At the r2SCAN+rVV10 level, CaAs2O6 (P-31m) shows a largest eigenvalue of κ_lat (r2SCAN, phonon BTE, T = 300 K) of 23.15 W/mK.

At the r²SCAN level, Ce₂CO (I4₁/amd, No. 141) shows an absorption length at 30.4 nm (TDDFT) of 19.8 nm, an absorption length at 58.4 nm (TDDFT) of 9.6 nm, a 30.4 nm reflectivity calculated with time-dependent DFT of 2.21 % and a 58.4 nm reflectivity calculated with time-dependent DFT of 5.3 %.

According to r²SCAN, ScTi5N4 (C2/m) has a minimum over directions of the phonon-limited resistivity ρ at 300 K (r2SCAN, with SOC correction if any) of 22.76 μΩ-cm.

At the r²SCAN level, the (01-11) surface of ZnFe₂ (P-3m1, No. 164) shows a vacuum work function of 4.60 eV.

At the r2SCAN+rVV10 level, BaGa2GeS6 (P1) shows a D_calc of 3.90 g/cc, a decomposition energy (negative if stable) of -20 meV per atom and a cohesive energy (E_coh) of 4.21 eV/atom. Experiment gives BaGa2GeS6 (trigonal, R3) a density of 3.902 g/cm³ (calculated from lattice parameters, X-ray).

At the r2SCAN+D4 level, W2O3I4 (C2/m) shows an average volume per atom of 26.0 Å³ per atom.

At the r²SCAN level, Sc₆AsS₃ (P2₁/m, No. 11) shows a minimum over directions of the phonon-limited resistivity ρ at 300 K (r2SCAN, with SOC correction if any) of 126.23 μΩ-cm.

According to r²SCAN, ZrNbBe2 (Amm2) has a spin polarization of the current (negative for minority spin) of 0.00 %, a smallest unscreened plasma frequency for any polarisation direction of 3.31 eV, a largest principal plasma frequency of 3.66 eV, a ρλ product of 13.0 10⁻¹⁶ Ω m², a (ρλ)_min (best transport axis) of 11.6 10⁻¹⁶ Ω m² and a product of bulk resistivity and mean free path along the least favourable axis of 14.5 10⁻¹⁶ Ω m².

At the r²SCAN level, La3Cu2Ge4 (C2/m) shows an intermediate-to-maximum principal plasma frequency ratio of 0.92, a solar absorptance of a flat surface of 51 %, a light transmittance τ_v of a layer of thickness 10 nm under daylight illumination of 31 %, a −ε_1/ε_2 at 633 nm of 0.00, a R(633 nm) of 47 % and a polarization contrast in reflectance at 633 nm of 10 points.

At the r2SCAN+rVV10, harmonic level, Sc₂CaTe₄ (C2/m, No. 12) shows a r2SCAN frequency of the lowest optical mode at Γ (negative values denote imaginary frequencies) of 70 1/cm, a frequency of the top phonon branch at Γ at the r2SCAN level, ignoring LO-TO splitting of 256 1/cm, a DFT (r2SCAN) frequency of the lowest-lying period-doubling lattice mode (imaginary taken as negative) of 34 1/cm, a wavenumber of the largest imaginary mode at the r²SCAN level (written as negative, 0 if absent) of 0 1/cm, a phonon cutoff frequency from r2SCAN of 264 1/cm and a first moment of the normalized r2SCAN phonon density of states of 132 1/cm.

At the r²SCAN level, GaOs (Pm-3m, No. 221) shows a net magnetic moment μ of 0.00 μ_B/atom.

According to Boltzmann equation in r2SCAN, ScCrO3 (Pnma) (remark: without scattering by spins) has a r2SCAN Boltzmann-transport lattice thermal conductivity anisotropy (highest/lowest direction) at 300 K of 1.33, a lattice contribution to the thermal conductivity along the least conducting axis at 300 K, calculated by solving the BTE with the r²SCAN functional of 5.38 W/mK and an average lattice thermal conductivity at 300 K from the Boltzmann transport equation with r2SCAN of 6.20 W/mK.

According to r²SCAN, Hf₃BN₂ (Cmcm, No. 63) has a bulk modulus of 250 GPa.

According to r²SCAN, the (113) surface of Rh₂Mo (Pnma, No. 62) has a vacuum work function of 4.78 eV.

At the r²SCAN level, TaCoB2 (Pnma) shows a bulk modulus of 314 GPa.

At the HSE level, calcium pyroniobate (P-1, No. 2) (temperature: 300) shows a lattice thermal conductivity along the c axis at 300 K (BTE, HSE06) of 2.22 W/mK.